{"formula": "oxygen on a monolayer of Ir on Pd on Cu(111) at +4.2% strain", "xc": "RPA (GPAW)", "energy of adsorption of oxygen at 1/4 ML surface coverage [eV]": -1.74, "adsorption energy of oxygen on increasing the coverage from 1/4 to 1/2 ML [eV]": -1.22}
{"formula": "O on Mo–W–Mo(110) under +9% strain", "xc": "r²SCAN (our DFT code, free layers: 2, layers: 4)", "energy of adsorption of oxygen at 1/4 ML surface coverage [eV]": -4.36, "adsorption energy of oxygen on increasing the coverage from 1/4 to 1/2 ML [eV]": -4.18, "differential O adsorption energy from 1/2 to 1 ML [eV]": -3.70, "ν(O–surface) at 1/4 ML coverage [cm-1]": 440}
{"formula": "oxygen on V(110)", "xc": "PET-MAD (a learned potential)", "energy of adsorption of oxygen at 1/4 ML surface coverage [eV]": -6.42, "adsorption energy of oxygen on increasing the coverage from 1/4 to 1/2 ML [eV]": -5.71, "differential O adsorption energy from 1/2 to 1 ML [eV]": -4.74, "ν(O–surface) at 1/4 ML coverage [cm-1]": 535}
{"formula": "oxygen on a monolayer of Re on Os on Pt(111) at +2% strain", "xc": "RPA (GPAW)", "energy of adsorption of oxygen at 1/4 ML surface coverage [eV]": -3.75}
{"formula": "O/Re(1 ML)/Ru(0001) (ε = +3%)", "xc": "PET-MAD (a learned potential)", "energy of adsorption of oxygen at 1/4 ML surface coverage [eV]": -4.65, "adsorption energy of oxygen on increasing the coverage from 1/4 to 1/2 ML [eV]": -4.61, "differential O adsorption energy from 1/2 to 1 ML [eV]": -3.89, "ν(O–surface) at 1/4 ML coverage [cm-1]": 529}
{"formula": "oxygen on a monolayer of Al on Zn on Al(111) at -2.5% strain", "xc": "HSE06 (our DFT code, free layers: 2, k points: 12, layers: 4)", "energy of adsorption of oxygen at 1/4 ML surface coverage [eV]": -4.41, "adsorption energy of oxygen on increasing the coverage from 1/4 to 1/2 ML [eV]": -4.64, "differential O adsorption energy from 1/2 to 1 ML [eV]": -4.81, "work function at 1/4 ML relative to the clean surface [eV]": 0.11}
{"formula": "O/Pb(1 ML)/Tl(0001)", "xc": "PET-MAD (a learned potential)", "energy of adsorption of oxygen at 1/4 ML surface coverage [eV]": -2.38, "adsorption energy of oxygen on increasing the coverage from 1/4 to 1/2 ML [eV]": -2.59, "differential O adsorption energy from 1/2 to 1 ML [eV]": -3.02, "ν(O–surface) at 1/4 ML coverage [cm-1]": 280}
{"formula": "oxygen on Th(111)", "xc": "r²SCAN (VASP, free layers: 2, k points: 12, layers: 4, spin orbit: False)", "energy of adsorption of oxygen at 1/4 ML surface coverage [eV]": -5.58, "adsorption energy of oxygen on increasing the coverage from 1/4 to 1/2 ML [eV]": -5.53, "differential O adsorption energy from 1/2 to 1 ML [eV]": -5.54, "work function at 1/4 ML relative to the clean surface [eV]": -0.04, "ν(O–surface) at 1/4 ML coverage [cm-1]": 363}
{"formula": "oxygen on Ta(110)", "xc": "r²SCAN (our DFT code)", "energy of adsorption of oxygen at 1/4 ML surface coverage [eV]": -5.38, "adsorption energy of oxygen on increasing the coverage from 1/4 to 1/2 ML [eV]": -5.13, "differential O adsorption energy from 1/2 to 1 ML [eV]": -4.21, "ν(O–surface) at 1/4 ML coverage [cm-1]": 495}
{"formula": "O/Lu(1 ML)/Sc(0001) (ε = +7%)", "xc": "r²SCAN (VASP, four layers)", "energy of adsorption of oxygen at 1/4 ML surface coverage [eV]": -6.66, "adsorption energy of oxygen on increasing the coverage from 1/4 to 1/2 ML [eV]": -6.51, "differential O adsorption energy from 1/2 to 1 ML [eV]": -6.39}
{"formula": "chemisorbed oxygen on Ni(111) with +2% lattice strain", "xc": "the mean of r²SCAN and BEEF-vdW", "energy of adsorption of oxygen at 1/4 ML surface coverage [eV]": -2.47, "adsorption energy of oxygen on increasing the coverage from 1/4 to 1/2 ML [eV]": -1.58, "differential O adsorption energy from 1/2 to 1 ML [eV]": -0.111, "work function at 1/4 ML relative to the clean surface [eV]": 0.90, "ν(O–surface) at 1/4 ML coverage [cm-1]": 481, "ΔE_swap of the top two layers with O adsorbed [eV/atom]": 0.00}
{"formula": "chemisorbed oxygen on Ir(111) with +2% lattice strain", "xc": "BEEF-vdW (VASP)", "energy of adsorption of oxygen at 1/4 ML surface coverage [eV]": -1.45, "adsorption energy of oxygen on increasing the coverage from 1/4 to 1/2 ML [eV]": -1.28, "differential O adsorption energy from 1/2 to 1 ML [eV]": -0.548, "work function at 1/4 ML relative to the clean surface [eV]": 0.44}
{"formula": "chemisorbed oxygen on Re(0001) with +3% lattice strain", "xc": "the mean of r²SCAN and BEEF-vdW", "energy of adsorption of oxygen at 1/4 ML surface coverage [eV]": -3.76, "adsorption energy of oxygen on increasing the coverage from 1/4 to 1/2 ML [eV]": -3.63, "work function at 1/4 ML relative to the clean surface [eV]": 0.09, "ν(O–surface) at 1/4 ML coverage [cm-1]": 518, "ΔE_swap of the top two layers with O adsorbed [eV/atom]": 0.00}
{"formula": "oxygen on a monolayer of Re on Os on Ti(0001)", "xc": "PET-MAD (a learned potential)", "energy of adsorption of oxygen at 1/4 ML surface coverage [eV]": -5.20, "adsorption energy of oxygen on increasing the coverage from 1/4 to 1/2 ML [eV]": -4.99, "differential O adsorption energy from 1/2 to 1 ML [eV]": -4.19, "ν(O–surface) at 1/4 ML coverage [cm-1]": 488}
{"formula": "O/Re(1 ML)/Cu/Pd(111) (ε = -2%)", "xc": "r²SCAN (our DFT code)", "energy of adsorption of oxygen at 1/4 ML surface coverage [eV]": -3.47, "adsorption energy of oxygen on increasing the coverage from 1/4 to 1/2 ML [eV]": -3.65, "differential O adsorption energy from 1/2 to 1 ML [eV]": -3.28, "ν(O–surface) at 1/4 ML coverage [cm-1]": 553}
{"formula": "O/Re(1 ML)/Mo(110) (ε = -3%)", "xc": "PET-MAD (a learned potential)", "energy of adsorption of oxygen at 1/4 ML surface coverage [eV]": -3.95, "adsorption energy of oxygen on increasing the coverage from 1/4 to 1/2 ML [eV]": -4.02, "differential O adsorption energy from 1/2 to 1 ML [eV]": -3.41, "ν(O–surface) at 1/4 ML coverage [cm-1]": 506}